{"compound": "tetragonal CuHg2GaS4", "space_group": "I-42m, tetragonal", "method": "BLYP", "remark": "without LO-TO splitting", "top zone-centre optical mode [1/cm]": 285}